DFT results

formula & symmetry & functional & result & measured \\
\hline
orthorhombic PbNi$_2$Y$_5$ & Pmmn & r2SCAN & ρ 6.20 g/cm3; E$_{compound}$ − E$_{competing}$ phases 81 meV per atom; E$_{coh}$ per atom 4.46 eV per atom; density of states at the Fermi level 0.92 per eV per atom & - \\
rhombohedral ZrTl$_2$B$_6$O$_{12}$ & R$\bar{3}$ & r2SCAN+rVV10 & ρ 4.88 g/cm3; E$_{coh}$ per atom 6.49 eV per atom & - \\
trigonal Ga$_3$CuCo & P3m1 & r2SCAN & ρ 7.89 g/cm3; E$_{coh}$ per atom 3.62 eV per atom; density of states at the Fermi level 0.248 per eV per atom & - \\
cubic PtAcSb & F$\bar{4}$3m & r2SCAN & ρ 10.38 g/cm3; E$_{compound}$ − E$_{competing}$ phases 152 meV per atom; E$_{coh}$ per atom 5.09 eV per atom; density of states at the Fermi level 0.00 per eV per atom & - \\
HgInAs2 & I-42d & PBE & ρ 6.57 g/cm3; E$_{compound}$ − E$_{competing}$ phases 171 meV per atom; E$_{coh}$ per atom 2.06 eV per atom; density of states at the Fermi level 0.66 per eV per atom & - \\
Ac2SbTe & R-3m & r2SCAN & ρ 7.57 g/cm3; E$_{compound}$ − E$_{competing}$ phases -6 meV per atom; E$_{coh}$ per atom 4.65 eV per atom; density of states at the Fermi level 0.41 per eV per atom & - \\
YScNi & Pnma & r2SCAN & ρ 5.06 g/cm3; E$_{compound}$ − E$_{competing}$ phases 14 meV per atom; E$_{coh}$ per atom 4.56 eV per atom; density of states at the Fermi level 0.99 per eV per atom & - \\
Nb2Se & P4/nmm & optB86b-vdW & ρ 7.75 g/cm3; E$_{compound}$ − E$_{competing}$ phases 9 meV per atom; density of states at the Fermi level 0.66 per eV per atom & - \\
β-TaON & - & r2SCAN+rVV10 & ρ 11.02 g/cm3; E$_{compound}$ − E$_{competing}$ phases -81 meV per atom; E$_{coh}$ per atom 7.57 eV per atom & - \\
cubic Cu$_4$RhLu & F$\bar{4}$3m & r2SCAN & ρ 10.72 g/cm3; E$_{compound}$ − E$_{competing}$ phases 47 meV per atom; E$_{coh}$ per atom 4.52 eV per atom; density of states at the Fermi level 0.52 per eV per atom & - \\
hexagonal In$_4$Co$_2$Sc$_3$ & P$\bar{6}$ & r2SCAN & ρ 6.86 g/cm3; E$_{compound}$ − E$_{competing}$ phases 14 meV per atom; E$_{coh}$ per atom 3.86 eV per atom; density of states at the Fermi level 0.43 per eV per atom & - \\
monoclinic TaSbO$_4$ & C2/c & r2SCAN & ρ 7.41 g/cm3; E$_{compound}$ − E$_{competing}$ phases 6 meV per atom; E$_{coh}$ per atom 6.06 eV per atom & TaSbO4 (stibiotantalite, Pna21): density = 7.53 g/cm³ (calculated from X-ray cell) \\
YNi2As2 & P4/nmm & r2SCAN & ρ 7.45 g/cm3; E$_{coh}$ per atom 4.68 eV per atom; density of states at the Fermi level 0.34 per eV per atom & - \\
BaTiO3 & Amm2 & r2SCAN+rVV10 & ρ 6.04 g/cm3; E$_{compound}$ − E$_{competing}$ phases -48 meV per atom; E$_{coh}$ per atom 6.63 eV per atom & BaTiO3 (P4mm): density = 6.017 g/cm³ (theoretical (fully dense) density) \\
tetragonal Ni$_4$BaRbAs$_4$ & P4/mmm & PBE & ρ 5.93 g/cm3; E$_{compound}$ − E$_{competing}$ phases 12 meV per atom; E$_{coh}$ per atom 3.87 eV per atom; density of states at the Fermi level 0.80 per eV per atom & - \\
orthorhombic LiKO & Cmce & r2SCAN+rVV10 & ρ 2.41 g/cm3; E$_{coh}$ per atom 3.40 eV per atom & - \\
TlSbO2 & P2/c & r2SCAN+rVV10 & ρ 7.59 g/cm3; E$_{compound}$ − E$_{competing}$ phases -13 meV per atom; E$_{coh}$ per atom 3.93 eV per atom & - \\
rhombohedral BiAc$_2$I$_2$ & R$\bar{3}$m & rev-vdW-DF2 & ρ 7.06 g/cm3; E$_{compound}$ − E$_{competing}$ phases 9 meV per atom; density of states at the Fermi level 0.37 per eV per atom & - \\
vacancy-ordered double perovskite PdCs$_2$Br$_6$ & - & vdW-DF-cx & ρ 4.83 g/cm3; E$_{compound}$ − E$_{competing}$ phases -48 meV per atom & - \\
LiIr3 & P-6m2 & PBE & ρ 17.00 g/cm3; E$_{coh}$ per atom 5.92 eV per atom; density of states at the Fermi level 1.09 per eV per atom & - \\
rhombohedral Sn$_4$AuNi$_2$ & R$\bar{3}$m & r2SCAN & ρ 9.51 g/cm3; E$_{compound}$ − E$_{competing}$ phases -8 meV per atom; E$_{coh}$ per atom 3.86 eV per atom; density of states at the Fermi level 0.36 per eV per atom & - \\
cubic MgKH$_3$ & Pm$\bar{3}$m & r2SCAN & ρ 1.73 g/cm3; E$_{compound}$ − E$_{competing}$ phases -17 meV per atom; E$_{coh}$ per atom 2.27 eV per atom & - \\
monoclinic Sr$_2$CN$_2$Cl$_2$ & C2/m & r2SCAN & ρ 3.20 g/cm3; E$_{compound}$ − E$_{competing}$ phases -38 meV per atom; E$_{coh}$ per atom 5.16 eV per atom & - \\
hexagonal TlPdLa & P$\bar{6}$2m & r2SCAN & ρ 10.11 g/cm3; E$_{compound}$ − E$_{competing}$ phases -33 meV per atom; E$_{coh}$ per atom 4.12 eV per atom; density of states at the Fermi level 0.75 per eV per atom & - \\
trigonal Cd$_2$SrI$_6$ & P$\bar{3}$1m & r2SCAN+rVV10 & ρ 5.04 g/cm3; E$_{compound}$ − E$_{competing}$ phases 25 meV per atom; E$_{coh}$ per atom 2.58 eV per atom & - \\
orthorhombic BiCs$_2$F$_5$ & Cmcm & r2SCAN & ρ 5.39 g/cm3; E$_{compound}$ − E$_{competing}$ phases -2 meV per atom; E$_{coh}$ per atom 3.82 eV per atom & - \\
cubic YTl$_2$NaF$_6$ & Fm$\bar{3}$m & r2SCAN & ρ 6.17 g/cm3; E$_{compound}$ − E$_{competing}$ phases 41 meV per atom; E$_{coh}$ per atom 4.58 eV per atom & - \\
cubic SnCaCs$_2$Cl$_6$ & Fm$\bar{3}$m & r2SCAN+rVV10 & ρ 3.25 g/cm3; E$_{compound}$ − E$_{competing}$ phases 30 meV per atom; E$_{coh}$ per atom 3.69 eV per atom & - \\
monoclinic ScCaGe$_2$ & P2$_1$/m & r2SCAN & ρ 4.44 g/cm3; E$_{compound}$ − E$_{competing}$ phases 56 meV per atom; E$_{coh}$ per atom 4.24 eV per atom; density of states at the Fermi level 0.52 per eV per atom & - \\
rhombohedral Zn$_3$Au$_5$MnMg & R3m & r2SCAN & ρ 12.99 g/cm3; E$_{compound}$ − E$_{competing}$ phases 10 meV per atom; E$_{coh}$ per atom 2.97 eV per atom; density of states at the Fermi level 0.28 per eV per atom & - \\
PdAuZnGa & P4/nmm & PBE & ρ 11.60 g/cm3; E$_{compound}$ − E$_{competing}$ phases 75 meV per atom; E$_{coh}$ per atom 2.98 eV per atom; density of states at the Fermi level 0.36 per eV per atom & - \\
C15 Ni$_2$La & Fd$\bar{3}$m & r2SCAN & ρ 8.71 g/cm3; E$_{compound}$ − E$_{competing}$ phases 25 meV per atom; E$_{coh}$ per atom 4.66 eV per atom; density of states at the Fermi level 0.50 per eV per atom & - \\